BaY2Si2O7F2 (P-1), Si vacancy, site 2i at 0.27 0.93 0.22 by hybrid DFT (HSE06) -> transition level above valence band (+2/+1) 0.95 eV, transition level below conduction band (+2/+1) 5.98 eV, transition level above valence band (+1/0) 1.57 eV, transition level below conduction band (+1/0) 5.36 eV, transition level above valence band (0/-2) 2.81 eV, transition level below conduction band (0/-2) 4.12 eV
Bi6WO12 (R-3), W on Bi's site by r2SCAN+rVV10 with HSE06 band edges (remark: further charges may be stable) -> transition level above valence band (+3/+1) 2.15 eV, transition level below conduction band (+3/+1) 1.18 eV
calcium thiocyanate (Ca(SCN)2) (C2/c), Ca interstitial (Ca_i) by hybrid DFT (HSE06) (remark: further charges may be stable) -> transition level above valence band (+2/0) 2.54 eV, transition level below conduction band (+2/0) 2.06 eV
Zn4B6O13 (I-43m), C on O's site, site 2a at 0 0 0 by r2SCAN with HSE06 band edges (remark: further charges may be stable) -> transition level above valence band (+3/+2) 1.25 eV, transition level below conduction band (+3/+2) 4.23 eV, transition level above valence band (+2/0) 1.61 eV, transition level below conduction band (+2/0) 3.87 eV, transition level above valence band (-1/-2) 4.26 eV, transition level below conduction band (-1/-2) 1.22 eV